First-principles data

Q: What does DFT-r2SCAN give for La2Pd4SbP3 (space group P-4m2)?
A: The density is 7.92 g/cc.

Task: estimate the DFT-HSE06 result for orthorhombic KNaSe (space group Pnma).
Answer: theoretical direct gap Eg^dir 3.11 eV and theoretical band-gap energy (incl. SOC) 3.03 eV

Q: What does r²SCAN+rVV10 give for monoclinic La4AuSe3 (space group P2/c)?
A: The plasma frequency ωp is 1.92 eV, the root mean square (RMS) electron velocity on the Fermi surface is 2.32 ×10⁵ m/s, the λ × ρ0 is 33.1 ×10⁻¹⁶ Ω m², the ωp,min is 1.55 eV, the largest intraband plasma frequency is 2.28 eV and the resistivity–mean free path product along the best axis is 24.5 ×10⁻¹⁶ Ω m².

Q: What does DFT-r2SCAN give for Ba2Zn3Sn5 (space group Ibam)?
A: The average volume of barium atoms by Bader partitioning is 28.4 Å³, the average volume of zinc atoms by Bader partitioning is 20.1 Å³ and the average volume of tin atoms by Bader partitioning is 31.0 Å³.

Q: What does r²SCAN+rVV10 give for monoclinic AgP3S6 (space group P2/c)?
A: The density is 3.02 g/cc.

Q: What does r²SCAN shifted to the HSE06 gap give for CsLiBaF4 (space group Cmcm)?
A: The RI at 589 nm (along a) is 1.55, the nb(589 nm) is 1.55 and the index of refraction for c-polarized light (589 nm) is 1.54.

Task: estimate the r²SCAN+rVV10 shifted to the HSE06 gap result for BI3 (space group P63/m).
Answer: index of refraction at 589 nm for light polarized perpendicular to the c-axis 2.24 and index of refraction for c-polarized light (589 nm) 1.83
Experiment gives it a refractive index of 2.32.

Q: What does DFT-r2SCAN give for hexagonal La3ScP5 (space group P63/mcm)?
A: The density of states at the Fermi level is 0.27 per eV per atom.

Task: estimate the DFT-r2SCAN result for rhombohedral MnFeN2 (space group R3m).
Answer: plasma frequency ωp 2.75 eV, root mean square (RMS) electron velocity on the Fermi surface 2.85 ×10⁵ m/s and λ × ρ0 19.8 ×10⁻¹⁶ Ω m²

Q: What does r²SCAN+rVV10 give for rhombohedral PrH2Br (space group R-3m)?
A: The ΔHf is -1.23 eV per atom.

Q: What does r²SCAN+U+rVV10 give for monoclinic Tl3Mn2Br8 (space group C2/m)?
A: The DOS-weighted average of E − EF over occupied Br 4p states is -1.77 eV.

Task: estimate the DFT-r2SCAN result for the 99Ru Mössbauer parameters of tetragonal Zr2Ru5AlSi2 (space group P4/mbm).
Answer: mean IS (vs. metallic Ru) -0.33 mm/s